Simulation summary

## gaseous ZnH(NEt2), name: (diethylamido)hydridozinc
G0W0@ωB97X-D3(BJ)//ωB97X-D3(BJ) results
remark: not checked against measurements
binding energy of occupied level 2, counted from the highest, with levels of like energy grouped: 10.7 eV
binding energy of occupied level 3, counted from the highest, with levels of like energy grouped: 11.9 eV
binding energy of occupied level 4, counted from the highest, with levels of like energy grouped: 12.1 eV
binding energy of occupied level 5, counted from the highest, with levels of like energy grouped: 12.3 eV
binding energy of occupied level 6, counted from the highest, with levels of like energy grouped: 13.2 eV
binding energy of occupied level 7, counted from the highest, with levels of like energy grouped: 13.8 eV

## zinc(II) oxide [P6_3mc], tin on the zinc sublattice at a threading screw dislocation with b = [0001], [0001] Burgers vector, [0001] line, energetically preferred core among those found, defect–defect distance along the line 10.4 Å
HSE06 on r2SCAN geometries results
remark: the same calculation in r2SCAN missed its lab check in Si; the core shifts or is rebuilt, so it depends on the defects' spacing
Eb to the dislocation (q = +2, Eb > 0 attractive): 1.14 eV

## zinc-blende InP [F-43m], Au on In's site, in its lowest form at each charge
HSE06 results
remark: the spin is unsure
algebraically smallest eigenvalue of Pij, the elastic dipole tensor, in the 0 charge state (positive if the crystal expands): -5.7 eV
P2 (q = 0), elastic dipole tensor eigenvalue with P1 ≤ P2 ≤ P3 (positive for expansion): -5.1 eV
highest principal component of the elastic dipole tensor, P_max (charge state 0, positive for expansion of the host): 0.7 eV

## lanthanum disilicide [I4_1/amd], random distribution of lanthanum vacancies, c = 6.2/100 per lattice site, or 19% relative to La sites only
PBEsol results
remark: from only two cells
mass per unit volume: 4.54 g/cm^3
volume dilatation referred to a perfect lattice of as many sites (uncertain by no less than 0.5 percentage points): -1.9 %